Calculated properties

* Zr5Sn3H (P6_3/mcm): r2SCAN meta-GGA density 7.46 g/cm³, energy above competing phases 34 meV/atom, cohesive energy 5.11 eV/atom, states at Fermi level 0.70 per eV per atom
* LuPd2Al (Cmcm): r2SCAN meta-GGA density 9.86 g/cm³, energy above competing phases 37 meV/atom, cohesive energy 4.95 eV/atom, states at Fermi level 0.46 per eV per atom
* Mn4N3 (Pm-3m): r2SCAN meta-GGA density 6.13 g/cm³, energy above competing phases 55 meV/atom, cohesive energy 4.43 eV/atom, states at Fermi level 0.36 per eV per atom
* ordered Cs0.5K0.5GeCl3 (Fm-3m): r2SCAN+rVV10 density 3.12 g/cm³, energy above competing phases 51 meV/atom, cohesive energy 3.29 eV/atom
* KSrOsTcO6 (F-43m): r2SCAN meta-GGA density 6.99 g/cm³, cohesive energy 5.35 eV/atom
* Ba3La4Bi6 (R3): DFT (PBE) density 7.01 g/cm³, energy above competing phases 131 meV/atom, cohesive energy 3.80 eV/atom
* LiCuMnS2 (P2/m): DFT (PBE) density 3.89 g/cm³, energy above competing phases 13 meV/atom, cohesive energy 3.75 eV/atom
* AgVCl3 (R-3): r2SCAN+U density 3.96 g/cm³
* NaCo2S2 (P-3m1): r2SCAN meta-GGA density 4.03 g/cm³, cohesive energy 3.91 eV/atom, states at Fermi level 0.172 per eV per atom
* NaAsSeS (Pm): rev-vdW-DF2 density 3.67 g/cm³, energy above competing phases -14 meV/atom
* Cs2LiSbF6 (P4/nmm): r2SCAN+rVV10 density 4.74 g/cm³, energy above competing phases 67 meV/atom, cohesive energy 4.01 eV/atom
* YCo4B4 (P42/nmc): DFT (PBE) density 6.99 g/cm³, energy above competing phases 17 meV/atom, cohesive energy 5.98 eV/atom, states at Fermi level 0.67 per eV per atom
* GdCoSn (Pnma): DFT (PBE) density 9.06 g/cm³, energy above competing phases 32 meV/atom, cohesive energy 4.42 eV/atom, states at Fermi level 0.83 per eV per atom
* LuThIr (Pnma): r2SCAN meta-GGA density 13.18 g/cm³, energy above competing phases 85 meV/atom, cohesive energy 6.52 eV/atom, states at Fermi level 0.87 per eV per atom
* Pr8Mn7GeO24 (P-1): r2SCAN+U density 6.75 g/cm³, energy above competing phases 0 meV/atom, states at Fermi level 0.02 per eV per atom
* Ti4Nb13 (I4/m): DFT (PBEsol) density 7.90 g/cm³, states at Fermi level 1.61 per eV per atom
* CsScCl3 (P6_3/mmc): r2SCAN+rVV10 density 3.40 g/cm³, energy above competing phases 4 meV/atom, cohesive energy 4.16 eV/atom
* K5InSn3 (P2_1/m): r2SCAN meta-GGA density 2.98 g/cm³, energy above competing phases 14 meV/atom, cohesive energy 2.11 eV/atom
* K2NaOsO6 (Fmm2): r2SCAN meta-GGA density 4.43 g/cm³, energy above competing phases 34 meV/atom, cohesive energy 4.22 eV/atom
* ferroelectric KH2AsO4: r2SCAN+rVV10 density 2.96 g/cm³, energy above competing phases -26 meV/atom, cohesive energy 3.99 eV/atom [measured: KH2AsO4 (I-42d): density = 2.867 g/cm³ (specific gravity)]
* Eu(OH)2 (Pnma): DFT (PBE) density 5.18 g/cm³, energy above competing phases -10 meV/atom, cohesive energy 4.32 eV/atom, states at Fermi level 0.34 per eV per atom
* Sc6ZnGaO2 (Fm-3m): r2SCAN meta-GGA density 4.44 g/cm³, cohesive energy 5.00 eV/atom, states at Fermi level 0.47 per eV per atom
* SrLaTiMoO6 (I-4): r2SCAN meta-GGA density 6.20 g/cm³, cohesive energy 6.44 eV/atom
* Zn2Si2BN5 (C2): r2SCAN meta-GGA density 4.83 g/cm³, energy above competing phases 153 meV/atom, cohesive energy 5.14 eV/atom
* HfOsP (P-62m): r2SCAN meta-GGA density 14.72 g/cm³, cohesive energy 6.91 eV/atom, states at Fermi level 0.615 per eV per atom
* TlSrIO6 (P-6c2): r2SCAN meta-GGA density 6.13 g/cm³, energy above competing phases 17 meV/atom, cohesive energy 3.65 eV/atom
* Pb3IF5 (Cm): DFT (PBE) density 6.97 g/cm³, energy above competing phases 34 meV/atom, cohesive energy 3.82 eV/atom
* BaCrO3(TeO3) (P21): r2SCAN+U density 4.44 g/cm³, energy above competing phases 174 meV/atom
* Ba3Zn2Ga4 (P-62m): r2SCAN meta-GGA density 5.28 g/cm³, energy above competing phases 28 meV/atom, cohesive energy 2.71 eV/atom, states at Fermi level 0.42 per eV per atom
* KCuCoSe2 (Cccm): DFT (PBE) density 4.90 g/cm³, energy above competing phases 33 meV/atom, cohesive energy 3.42 eV/atom, states at Fermi level 0.89 per eV per atom
* C15b ZrNi5: DFT (PBEsol) density 8.86 g/cm³, states at Fermi level 1.16 per eV per atom
* Na6MnN3 (P63/mcm): r2SCAN meta-GGA density 1.85 g/cm³, energy above competing phases 82 meV/atom, cohesive energy 2.56 eV/atom, states at Fermi level 0.03 per eV per atom